r²SCAN ΔSCF on r²SCAN+rVV10 geometries gives a surface O atom (bonded to O and 4 La; 2.3 Å below the adsorbate-free surface's top heavy atom) beside reacted XeF2 (split into Xe (on La) and 2 × F (on La)) on bare h-La₂O₃(0001) (adsorption density 0.83 nm⁻²) (remark: its lab check passed, but had no case like this; the substrate's O line converged slowly; other products may be lower) an O 1s BE shift from the substrate line (initial-state part only) of 2.49 eV.